First-principles data

At the HSE06 level, Fe on Zn's site in wurtzite ZnO (space group P63mc) (in its lowest form at each charge) (remark: not checked against measurements) shows a donor level (0/1+) above E_v of 2.49 eV, a ∂(ε(+1/0) − E_VBM)/∂P of -4 meV/GPa and a pressure dependence of the (+1/0) level depth below E_C, d(E_C − E_T)/dP of 20 meV/GPa. When ZnO (P63mc) is measured, the defect level below the conduction band is 1.4 eV (single crystal, for Fe, deep donor, Fe3+ to conduction band, optical ionisation threshold).
At the dielectric-dependent range-separated hybrid r2SCAN level, Ir on Mo's site in free-standing monolayer 2H-MoSe2 (remark: such values missed their lab check) shows a double donor level (1+/2+) above E_v of 0.11 eV, a double donor level (1+/2+) below E_c of 2.32 eV, a vacuum-referenced (+2/+1) charge transition level of -5.87 eV, a donor level (0/1+) above E_v of 1.05 eV, a donor ionization energy (0/1+) of 1.39 eV and a vacuum-referenced (+1/0) charge transition level of -4.94 eV.
At the DD-r2SCAN level, Pt(Ga) in monoclinic Ga₂O₃ (most stable geometry for each charge state) (remark: not checked against measurements) shows an acceptor ionization energy (1−/0) of 4.90 eV, a ∂(ε(0/-1) − E_VBM)/∂P of 19 meV/GPa and a pressure dependence of the (0/-1) level depth below E_C, d(E_C − E_T)/dP of 25 meV/GPa.
At the r2SCAN level, interstitial O in non-crystalline In-Ga oxide of metal ratio In:Ga = 1:1 (at a site where it rests at charge 0 as a peroxide ion, with O bonded to In at 2.19 Å, In at 2.24 Å, Ga at 2.33 Å, and O bonded to Ga at 1.87 Å, In at 2.36 Å) (remark: a learned potential made the glass; not checked against measurements, and a related check on crystals missed; one site in one model) shows a transition level (2−/0) above E_v of 0.77 eV.
According to HSE06, Oᵢ in w-AlN (most stable geometry for each charge state) (remark: not checked against measurements) has a transition level (2−/0) above E_v of 3.33 eV, a ∂(ε(0/-2) − E_VBM)/∂P of 4 meV/GPa and a pressure dependence of the (0/-2) level depth below E_C, d(E_C − E_T)/dP of 39 meV/GPa.
At the DD-RSH-CAM level, Bi(Ge) in zinc-blende Ge₀.₅Si₀.₅ (remark: spin-orbit coupling matters here, and is left out; a less sure level; may be too deep; this method missed its lab check) shows a donor level (0/1+) above E_v of 0.97 eV and a donor ionization energy (0/1+) of 0.04 eV.
According to G0W0 from r2SCAN + r2SCAN+rVV10 relaxation energies, As(Cd) in hexagonal CdS (remark: a charge may not be stable; an unsure finite-size correction; not converged with the cell's size; not checked against measurements) has a triple donor level (2+/3+) above E_v of 0.38 eV.
At the HISS level, Geᵢ in diamond cubic Si (space group #227) (overall spin moment 1 μB when the defect charge is +1, 0 μB when it is 0, metastable arrangement when it is 0) (remark: one charge is never the lowest (negative U); this method missed its lab check) shows a donor level (0/1+) above E_v of 1.02 eV and a donor ionization energy (0/1+) of 0.40 eV.
At the DD-RSH-CAM level, Cuᵢ in molybdenite (MoS₂) (space group #194) (remark: a lower state may be missing; less sure for a partly filled d or f shell; this method missed its lab check) shows a donor level (0/1+) above E_v of 1.22 eV and a donor ionization energy (0/1+) of 0.25 eV.
At the r2SCAN+rVV10 with HSE06 band edges level, Ruᵢ in monoclinic As₂Se₃ (remark: a lower state may be missing; less sure for a partly filled d or f shell; a charge may not be stable) shows a double donor level (1+/2+) above E_v of 0.88 eV, a double donor level (1+/2+) below E_c of 1.12 eV, a donor level (0/1+) above E_v of 0.99 eV, a donor ionization energy (0/1+) of 1.01 eV, an acceptor ionization energy (1−/0) of 1.21 eV and an acceptor level (1−/0) below E_c of 0.78 eV.
At the DD-r2SCAN level, O(N) in β-Si₃N₄ (N site with 3 Si ligands, mean bond length 1.74 Å, net spin moment 1 μB when the charge is -2 and 0 μB when it is -3, metastable geometry at charge -3) (remark: it has rearranged away from the named sites; one charge is never the lowest (negative U)) shows a triple acceptor level (3−/2−) above E_v of 5.69 eV and a triple acceptor level (3−/2−) below E_c of 1.26 eV.
At the DD-r2SCAN level, Cuᵢ in low quartz (SiO₂) (overall spin moment 1 μB when the defect charge is 0, 0 μB when it is -1, metastable arrangement when it is 0) (remark: one charge is never the lowest (negative U)) shows an acceptor ionization energy (1−/0) of 5.62 eV and an acceptor level (1−/0) below E_c of 4.97 eV.
At the HISS level, a Tc-on-Ga substitution in hexagonal GaN (total magnetization (μB): 1 for q = +1, 0 for q = 0) (remark: this method missed its lab check) shows a donor level (0/1+) above E_v of 2.59 eV and a donor ionization energy (0/1+) of 1.47 eV.
At the HSE06 level, Mnᵢ in diamond-cubic Ge (space group #227) (most stable geometry for each charge state) shows a double donor level (1+/2+) above E_v of 0.50 eV, a ∂(ε(+2/+1) − E_VBM)/∂P of -29 meV/GPa and a pressure dependence of the (+2/+1) level depth below E_C, d(E_C − E_T)/dP of 79 meV/GPa.
At the r2SCAN level, N on O's site in amorphous In-Ga-Zn oxide (In:Ga:Zn = 3:1:1) (at an O site originally bonded to In at 2.06 Å, In at 2.06 Å, In at 2.17 Å) (remark: a learned potential made the glass; not checked against measurements, and a related check on crystals missed; one site in one model) shows a transition level (1−/1+) above E_v of 0.86 eV.
According to r2SCAN, Mn(Hf) in zircon-type HfSiO₄ (most stable geometry for each charge state) (remark: not checked against measurements) has an acceptor ionization energy (1−/0) of 1.10 eV, a ∂(ε(0/-1) − E_VBM)/∂P of 17 meV/GPa and a pressure dependence of the (0/-1) level depth below E_C, d(E_C − E_T)/dP of 8 meV/GPa.
At the r2SCAN with HSE06 band edges + a hydrogenic model with r2SCAN's band mass level, Be on Al's site in zinc-blende AlP (space group F-43m) (remark: this method missed its lab check) shows an acceptor ionization energy (1−/0) of 0.14 eV and an acceptor level (1−/0) below E_c of 2.14 eV.
According to rev-vdW-DF2, Ir on W's site in free-standing monolayer 2H-WS2 (remark: such values missed their lab check) has an acceptor ionization energy (1−/0) of 1.30 eV, an acceptor level (1−/0) below E_c of 0.56 eV and a vacuum-referenced (0/-1) charge transition level of -4.62 eV.
At the rev-vdW-DF2 level, V_Bi in free-standing monolayer BiOCl (remark: a carrier spreads over the cell; such values missed their lab check) shows a double acceptor level (2−/1−) above E_v of 0.92 eV, a double acceptor level (2−/1−) below E_c of 1.83 eV and a vacuum-referenced (-1/-2) charge transition level of -6.74 eV.
According to HISS, Li(Hf) in monoclinic HfO₂ (space group #14) (M_tot = 2 μ_B at q = +1, M_tot = 1 μ_B at q = 0) (remark: the same atoms are lower as another defect; this method missed its lab check) has a donor level (0/1+) above E_v of 1.17 eV and a donor ionization energy (0/1+) of 5.41 eV.
According to DD-RSH-CAM, interstitial Ru in ferroelectric LiNbO3 (space group R3c) (remark: a lower state may be missing; less sure for a partly filled d or f shell; the guest may have taken a host atom's site; this method missed its lab check) has a transition level (4+/5+) above E_v of 2.47 eV, a transition level (4+/5+) below E_c of 3.82 eV, a transition level (3+/4+) above E_v of 3.31 eV, a transition level (3+/4+) below E_c of 2.98 eV, a triple donor level (2+/3+) above E_v of 3.77 eV and a triple donor level (2+/3+) below E_c of 2.52 eV.
According to r2SCAN, an excess Bi atom dissolved in fluorosilicate glass (SiOF) at 7% F (averaged over the lowest-energy site in each cell) (remark: not checked against measurements; the glass is a bond-switching model; inside a band) has a triple donor level (2+/3+) above E_v of -0.08 eV.
At the r2SCAN level, Ru_i in Si-rich a-SiN:H with 13 at.% H (averaged over the lowest-energy site in each cell) (remark: not checked against measurements; the glass is a bond-switching model) shows a double donor level (1+/2+) above E_v of 0.05 eV, a donor level (0/1+) above E_v of 0.25 eV and an acceptor ionization energy (1−/0) of 2.31 eV.
According to DD-RSH-CAM, La(Al) in α-AlF₃ (remark: less sure for a partly filled d or f shell; the host's gap may be too wide) has a donor level (0/1+) above E_v of 3.81 eV and a donor ionization energy (0/1+) of 11.70 eV.
At the r2SCAN+rVV10 on r2SCAN geometries level, amorphous Si₂N₂O with one added Sb atom (averaged over the lowest-energy site in each cell) (remark: not checked against measurements; a learned potential made the glass; the guest binds to a flaw of the glass in some cells) shows a double donor level (1+/2+) above E_v of 0.53 eV, a donor level (0/1+) above E_v of 1.66 eV and an acceptor ionization energy (1−/0) of 2.08 eV.
At the DD-RSH-CAM level, Cᵢ in zinc-blende GaSb (space group #216) (remark: an unsure finite-size correction; a lower state may be missing; spin-orbit coupling matters here, and is left out; not converged with the cell's size; this method missed its lab check) shows an acceptor ionization energy (1−/0) of 0.69 eV and an acceptor level (1−/0) below E_c of 0.33 eV.
According to r2SCAN+rVV10, free-standing SnO monolayer with an H adatom (remark: the carrier is lower when delocalised; an unsure charge correction; such values missed their lab check) has a double acceptor level (2−/1−) above E_v of 4.15 eV, a double acceptor level (2−/1−) below E_c of -0.74 eV and a vacuum-referenced (-1/-2) charge transition level of -1.70 eV.
At the HSE06 level, an adatom of Pt on free-standing monolayer 1T-PtSe2 (remark: such values missed their lab check) shows a donor level (0/1+) above E_v of 0.29 eV, a donor ionization energy (0/1+) of 1.69 eV, a vacuum-referenced (+1/0) charge transition level of -5.85 eV, an acceptor ionization energy (1−/0) of 1.79 eV, an acceptor level (1−/0) below E_c of 0.19 eV and a vacuum-referenced (0/-1) charge transition level of -4.34 eV.
According to rev-vdW-DF2, S adatom on freestanding monolayer 1T-HfS₂ (remark: one charge is never the lowest in HSE06 (negative U); such values missed their lab check) has a double donor level (1+/2+) above E_v of -0.28 eV, a double donor level (1+/2+) below E_c of 1.50 eV, a vacuum-referenced (+2/+1) charge transition level of -6.80 eV, a donor level (0/1+) above E_v of -0.40 eV, a donor ionization energy (0/1+) of 1.63 eV and a vacuum-referenced (+1/0) charge transition level of -6.92 eV.
At the G0W0 from r2SCAN + r2SCAN relaxation energies level, Pb on Zr's site in HfZrO4 (space group P-1) (an ordered alloy) (remark: spin-orbit coupling matters here, and is left out; the host's gap may be too narrow; the carriers probably lie mostly on the host's atoms; not converged with the cell's size; not checked against measurements) shows a transition level (2−/0) above E_v of 3.04 eV.
According to HSE06, Na on Sc's site in ScAl7N8 (space group Cm) (an ordered alloy) (remark: a charge may not be stable; the host's gap may be too narrow) has a double acceptor level (2−/1−) above E_v of 2.12 eV and a double acceptor level (2−/1−) below E_c of 3.26 eV.
At the HSE06 + a hydrogenic model with r2SCAN's band mass level, Zr(Ga) in ZnInGaO₄ (space group #160) (remark: less sure for a partly filled d or f shell; the host's gap may be too narrow; this method missed its lab check) shows a donor level (0/1+) above E_v of 3.01 eV and a donor ionization energy (0/1+) of 0.03 eV.